{"compound": "SrFe₂O₆", "space_group": "P-31m", "method": "DFT-HSE06", "maximum site-projected spin moment [μB]": 2.548}